| formula | symmetry | case | functional | computed energy band gap [eV] |
|---|---|---|---|---|
| Cs2Rb2AsI | Cm | - | HSE06 | 0.22 |
| trigonal Al2 Hf3 Nb1(11-20) | #164 | 9.5 Å thick layer | r2SCAN | 0.00 |
| hexagonal La3 Pt1 Rh2 Sn3(10-10) | #189 | 12.9 Å thick layer | HSE06 | 0.00 |
| hexagonal Ag3 Al1 Zn3(0001) | #176 | 11.1 Å thick layer | HSE06 | 0.00 |
| rhombohedral H1 I1 Se1 Zr1 | #160 | free-standing 2D crystal, 3 monolayers | rev-vdW-DF2 | 0.00 |
| Sn2S3Se | Cm | sheet, 2 layers | r²SCAN+D3(BJ) | 1.36 |
| hexagonal B4 Ta1 V1(11-20) | #191 | 9.1 Å thick layer | HSE06 | 0.00 |
| LuCoH3 | Cmcm | (100) surface, 3.5 Å film | r2SCAN | 0.62 |